crystal, case, functional, remark, ⁷¹Ga QCC (C_Q) [MHz], quadrupolar asymmetry
amorphous In-Ga-O with In:Ga = 1:5, "Ga atom (bonded to 4 O; 3.16 Å from the defect) at interstitial H (charge -1; as a hydroxyl; nearest metals In at 2.5 Å, Ga at 2.6 Å, Ga at 2.6 Å, In at 3.0 Å and Ga at 3.2 Å)", DFT (r2SCAN), "such values missed their lab check; a learned potential made the glass; metals trap two of the electrons, and in HSE06 such forms are almost never as stable as charge +1", 24.8, 0.78